First-principles data

We ran r2SCAN+rVV10 on antipolar orthorhombic (Pbca) HfO2 with Ce on 12.5% of the cation sites, with the dopants filling adjacent cation planes in turn, normal to the polar phase's a axis (Hf28Ce4O64 periodic cell, no epitaxial constraint, relaxed lattice) and found that its shortest lattice parameter of the pseudocubic cell is 5.048 Å, its pseudocubic lattice parameter bpc, with apc ≤ bpc ≤ cpc is 5.094 Å and its long-axis lattice parameter of the pseudocubic cell is 5.266 Å.
We ran r2SCAN+rVV10 on Ga:Hf0.5Zr0.5O2 in the antipolar Pbca phase, 12.5 cation% Ga, with compensating V_O on 3.12% of O sites (unstressed, disorder represented by a single Hf14Zr14Ga4O62 quasirandom cell) (remark: not checked against measurements) and found that its shortest lattice parameter of the pseudocubic cell is 4.997 Å, its pseudocubic lattice parameter bpc, with apc ≤ bpc ≤ cpc is 5.048 Å and its long-axis lattice parameter of the pseudocubic cell is 5.195 Å.
When t-phase ZrO2 (P42/nmc) with 6.25% Sr (cation-site basis) and 3.12% compensating O vacancies (O-site basis) (film constrained in plane to the (111) net of the polar phase, biaxially strained by 0%, own lowest-energy orientation, alloy modeled by one Zr30Sr2O62 SQS) is calculated with LDA (remark: not checked against measurements), the shortest lattice parameter of the pseudocubic cell is 5.052 Å, the pseudocubic lattice parameter bpc, with apc ≤ bpc ≤ cpc is 5.082 Å and the long-axis lattice parameter of the pseudocubic cell is 5.129 Å.
When tetragonal (P42/nmc) Hf0.5Zr0.5O2 with Sn on 12.5% of the cation sites (stress-free, one quasi-random Hf14Zr14Sn4O64 cell) is calculated with LDA (remark: not checked against measurements), the shortest lattice parameter of the pseudocubic cell is 5.024 Å, the pseudocubic lattice parameter bpc, with apc ≤ bpc ≤ cpc is 5.027 Å and the long-axis lattice parameter of the pseudocubic cell is 5.151 Å.
When B:HfO2 in the antipolar Pbca phase, 12.5 cation% B, with compensating V_O on 3.12% of O sites (unstressed, disorder represented by a single Hf28B4O62 quasirandom cell) is calculated with r2SCAN (remark: not checked against measurements), the shortest lattice parameter of the pseudocubic cell is 5.017 Å, the pseudocubic lattice parameter bpc, with apc ≤ bpc ≤ cpc is 5.082 Å and the long-axis lattice parameter of the pseudocubic cell is 5.199 Å.
We ran r2SCAN on antipolar orthorhombic (Pbca) Hf0.5Zr0.5O2 with Mg on 3.12% of the cation sites and compensating vacancies on 1.56% of the O sites (clamped to the polar phase's (111) plane at -1% biaxial strain, in its own lowest orientation, one quasi-random Zr16Hf15MgO63 cell) (remark: not checked against measurements) and found that its shortest lattice parameter of the pseudocubic cell is 5.017 Å, its pseudocubic lattice parameter bpc, with apc ≤ bpc ≤ cpc is 5.073 Å and its long-axis lattice parameter of the pseudocubic cell is 5.235 Å.
When tetragonal (P42/nmc) Hf0.5Zr0.5O2 with Sn on 37.5% of the cation sites (stress-free, one quasi-random Sn12Hf10Zr10O64 cell) is calculated with PBEsol (remark: not checked against measurements), the shortest lattice parameter of the pseudocubic cell is 5.065 Å, the pseudocubic lattice parameter bpc, with apc ≤ bpc ≤ cpc is 5.067 Å and the long-axis lattice parameter of the pseudocubic cell is 5.335 Å.
We ran r2SCAN+rVV10 on t-phase HfO2 (P42/nmc) with 6.25% Al (cation-site basis) and 1.56% compensating O vacancies (O-site basis) (film constrained in plane to the (001) net of the polar phase, biaxially strained by +2%, own lowest-energy orientation, alloy modeled by one Hf30Al2O63 SQS) (remark: not checked against measurements; the tetragonal cell is distorted, and is tetragonal only on average) and found that its shortest lattice parameter of the pseudocubic cell is 4.997 Å, its pseudocubic lattice parameter bpc, with apc ≤ bpc ≤ cpc is 5.098 Å and its long-axis lattice parameter of the pseudocubic cell is 5.327 Å.
When tetragonal (P42/nmc) ZrO2 with La on 6.25% of the cation sites and compensating vacancies on 1.56% of the O sites (clamped to the polar phase's (111) plane at +1% biaxial strain, in its own lowest orientation, one quasi-random Zr30La2O63 cell) is calculated with r2SCAN (remark: not checked against measurements; the tetragonal cell is distorted, and is tetragonal only on average), the shortest lattice parameter of the pseudocubic cell is 5.147 Å, the pseudocubic lattice parameter bpc, with apc ≤ bpc ≤ cpc is 5.160 Å and the long-axis lattice parameter of the pseudocubic cell is 5.278 Å.
We ran r2SCAN+rVV10 on Hf0.5Zr0.5O2 + 6.25 at.% Ge (cation basis), orthorhombic Pbca, antipolar (film constrained in plane to the (001) net of the polar phase, biaxially strained by 0%, own lowest-energy orientation, alloy modeled by one Hf15Zr15Ge2O64 SQS) (remark: not checked against measurements) and found that its shortest lattice parameter of the pseudocubic cell is 4.987 Å, its pseudocubic lattice parameter bpc, with apc ≤ bpc ≤ cpc is 5.018 Å and its long-axis lattice parameter of the pseudocubic cell is 5.278 Å.
We ran LDA on tetragonal (P42/nmc) HfO2 with Al on 6.25% of the cation sites and V on 6.25% of the cation sites (stress-free, one quasi-random Hf28Al2V2O64 cell) (remark: not checked against measurements; the tetragonal cell is distorted, and is tetragonal only on average) and found that its shortest lattice parameter of the pseudocubic cell is 4.985 Å, its pseudocubic lattice parameter bpc, with apc ≤ bpc ≤ cpc is 5.007 Å and its long-axis lattice parameter of the pseudocubic cell is 5.119 Å.
We ran r2SCAN on La-doped polar orthorhombic Hf0.5Zr0.5O2 (Pca2₁) with La on 6.25% of cation sites and charge-compensating vacancies on 1.56% of O sites (film constrained in plane to the (001) net of the polar phase, biaxially strained by +1%, own lowest-energy orientation, alloy modeled by one Hf15Zr15La2O63 SQS) (remark: not checked against measurements) and found that its shortest lattice parameter of the pseudocubic cell is 5.059 Å, its pseudocubic lattice parameter bpc, with apc ≤ bpc ≤ cpc is 5.128 Å and its long-axis lattice parameter of the pseudocubic cell is 5.351 Å.
We ran PBEsol on tetragonal (P42/nmc) Hf0.5Zr0.5O2 with Al on 12.5% of the cation sites and F on 6.25% of the anion sites (stress-free, one quasi-random Hf14Zr14Al4O60F4 cell) (remark: not checked against measurements; the tetragonal cell is distorted, and is tetragonal only on average) and found that its shortest lattice parameter of the pseudocubic cell is 5.021 Å, its pseudocubic lattice parameter bpc, with apc ≤ bpc ≤ cpc is 5.032 Å and its long-axis lattice parameter of the pseudocubic cell is 5.214 Å.
When tetragonal Hf0.5Zr0.5O2 in P42/nmc with Gd at 3.12% and Sc at 3.12% of the cation sites and O vacancies at 1.56% of the O sites for charge neutrality (unstressed, disorder represented by a single Hf15Zr15GdScO63 quasirandom cell) is calculated with r2SCAN (remark: not checked against measurements; the tetragonal cell has distorted in this method), the shortest lattice parameter of the pseudocubic cell is 5.094 Å, the pseudocubic lattice parameter bpc, with apc ≤ bpc ≤ cpc is 5.117 Å and the long-axis lattice parameter of the pseudocubic cell is 5.225 Å.
We ran PBEsol on monoclinic (P21/c) ZrO2 with Ti on 6.25% of the cation sites (clamped to the polar phase's (001) plane at +1% biaxial strain, in its own lowest orientation, one quasi-random Zr30Ti2O64 cell) (remark: not checked against measurements) and found that its shortest lattice parameter of the pseudocubic cell is 5.080 Å, its pseudocubic lattice parameter bpc, with apc ≤ bpc ≤ cpc is 5.228 Å and its long-axis lattice parameter of the pseudocubic cell is 5.301 Å.
When m-phase HfO2 with P21/c symmetry (coherent with the (101) plane of the polar phase at -2% biaxial strain, in its own most stable orientation) is calculated with r2SCAN (remark: not checked against measurements; the monoclinic phase is strongly distorted), the shortest lattice parameter of the pseudocubic cell is 4.929 Å, the pseudocubic lattice parameter bpc, with apc ≤ bpc ≤ cpc is 5.187 Å and the long-axis lattice parameter of the pseudocubic cell is 5.493 Å.
We ran PBEsol on Mo-substituted ZrO2 in the antipolar orthorhombic Pbca structure with 12.5% dopant and 6.25% compensating vacancies, both on the cation sublattice (unstressed, disorder represented by a single Zr26Mo4O64 quasirandom cell) (remark: not checked against measurements) and found that its shortest lattice parameter of the pseudocubic cell is 4.973 Å, its pseudocubic lattice parameter bpc, with apc ≤ bpc ≤ cpc is 5.062 Å and its long-axis lattice parameter of the pseudocubic cell is 5.229 Å.
When HfO2 with the monoclinic P21/c structure and 25% cationic substitution by Ge (unstressed, disorder represented by a single Hf24Ge8O64 quasirandom cell) is calculated with r2SCAN+rVV10 (remark: not checked against measurements; the monoclinic phase is strongly distorted), the shortest lattice parameter of the pseudocubic cell is 4.973 Å, the pseudocubic lattice parameter bpc, with apc ≤ bpc ≤ cpc is 5.011 Å and the long-axis lattice parameter of the pseudocubic cell is 5.343 Å.
We ran LDA on tetragonal ZrO2 in P42/nmc with Y at 12.5% and Ge at 6.25% of the cation sites and O vacancies at 3.12% of the O sites for charge neutrality (unstressed, disorder represented by a single Zr26Y4Ge2O62 quasirandom cell) (remark: not checked against measurements) and found that its shortest lattice parameter of the pseudocubic cell is 5.052 Å, its pseudocubic lattice parameter bpc, with apc ≤ bpc ≤ cpc is 5.076 Å and its long-axis lattice parameter of the pseudocubic cell is 5.093 Å.
We ran r2SCAN+rVV10 on Sc:ZrO2 in the antipolar Pbca phase, 6.25 cation% Sc, with compensating V_O on 1.56% of O sites (film constrained in plane to the (001) net of the polar phase, biaxially strained by +1%, own lowest-energy orientation, alloy modeled by one Zr30Sc2O63 SQS) (remark: not checked against measurements) and found that its shortest lattice parameter of the pseudocubic cell is 4.999 Å, its pseudocubic lattice parameter bpc, with apc ≤ bpc ≤ cpc is 5.111 Å and its long-axis lattice parameter of the pseudocubic cell is 5.313 Å.
When (Al, Ta):HfO2, antipolar orthorhombic Pbca, Al/(all cations) = 6.25%, Ta/(all cations) = 6.25% (unstressed, disorder represented by a single Hf28Al2Ta2O64 quasirandom cell) is calculated with r2SCAN (remark: not checked against measurements), the shortest lattice parameter of the pseudocubic cell is 4.973 Å, the pseudocubic lattice parameter bpc, with apc ≤ bpc ≤ cpc is 5.040 Å and the long-axis lattice parameter of the pseudocubic cell is 5.199 Å.
When tetragonal P42/nmc Hf0.5Zr0.5O2 with Ge substituting 3.12% of the cations (unstressed, disorder represented by a single Zr16Hf15GeO64 quasirandom cell) is calculated with LDA (remark: not checked against measurements), the shortest lattice parameter of the pseudocubic cell is 5.015 Å, the pseudocubic lattice parameter bpc, with apc ≤ bpc ≤ cpc is 5.019 Å and the long-axis lattice parameter of the pseudocubic cell is 5.092 Å.
When tetragonal (P42/nmc) Hf0.5Zr0.5O2 with Al on 6.25% of the cation sites, compensating vacancies on 1.56% of the O sites and uncompensated vacancies on 1.56% of the O sites (stress-free, one quasi-random Hf15Zr15Al2O62 cell) is calculated with r2SCAN (remark: not checked against measurements; the tetragonal cell is distorted, and is tetragonal only on average), the shortest lattice parameter of the pseudocubic cell is 5.060 Å, the pseudocubic lattice parameter bpc, with apc ≤ bpc ≤ cpc is 5.062 Å and the long-axis lattice parameter of the pseudocubic cell is 5.198 Å.
We ran LDA on monoclinic HfO2, space group P21/c, doped with neodymium (6.25% of cation sites) and containing 1.56% compensating oxygen vacancies (film constrained in plane to the (111) net of the polar phase, biaxially strained by +2%, own lowest-energy orientation, alloy modeled by one Hf30Nd2O63 SQS) (remark: not checked against measurements) and found that its shortest lattice parameter of the pseudocubic cell is 4.920 Å, its pseudocubic lattice parameter bpc, with apc ≤ bpc ≤ cpc is 5.071 Å and its long-axis lattice parameter of the pseudocubic cell is 5.281 Å.